First-principles data

Compound & Symmetry & Case & Functional & Remark & Result \\
\hline
Pd$_{2}$Si & No. 189 & Hf atom occupying a Pd lattice site, energetically preferred site among the inequivalent ones & r2SCAN & - & Bader charge of Hf 1.80 e; magnetic moment of Hf 0 μB; relaxation volume 6.5 Å³; shortest Hf-Pd distance 2.78 Å; shortest Hf-Si distance 2.81 Å \\
additional hafnium atom in the amorphous NbN matrix & - & initial guess: largest voids, structure relaxed, mean across sites & r2SCAN & a learned potential made the glass & Bader charge of Hf (at the easiest hop's saddle) 1.94 e; Bader volume of Hf (at the easiest hop's saddle) 12.4 Å³; magnetic moment of Hf (at the easiest hop's saddle) 0 μB; distance from Hf to its nearest atom (at the easiest hop's saddle) 2.09 Å \\
pristine (001) facet of m-HfO$_{2}$ & - & surface Hf atom (bonded to 6 O; 0.8 Å below the adsorbate-free surface's top heavy atom) beside intact adsorbed C2H4, 0.95 nm⁻² coverage & r2SCAN on r2SCAN+rVV10 geometries & the surface is metastable, as it has a lower form; a bond of the surface opens & Bader charge of Hf (ground state) 2.65 e; Bader charge of Hf (with the core hole, counting its charge) 2.78 e \\
one hafnium atom on an unsupported 1T-phase TiS$_{2}$ monolayer with one sulfur vacancy on the upper side & - & adsorbed from below & r2SCAN+rVV10 & the atom pulls one of the sheet's from its place & Bader charge of Hf 1.70 e; Hirshfeld moment of Hf 0.64 μB; net spin moment 0.08 μB; shortest Hf-S distance 2.31 Å; shortest Hf-Ti distance 3.35 Å \\
bare Al(111) & - & Hf atom (bonded to 3 N and 5 C) of intact adsorbed HfCp(NMe2)3, coverage 0.91 per nm² & r2SCAN on r2SCAN+rVV10 geometries & the hole is probably overscreened in this small cell; a charge-transfer final state, so the main line may lie higher & Bader charge of Hf (with the core hole, counting its charge) 2.07 e; adsorbate's gain of Bader electrons with the core hole (which overstates the charge transfer) 0.84 \\
MoC & P-6m2 & Hf on Mo's site & r2SCAN & - & Bader charge of Hf 1.87 e; magnetic moment of Hf 0 μB; relaxation volume 4.6 Å³; shortest Hf-C distance 2.27 Å; shortest Hf-Mo distance 2.83 Å \\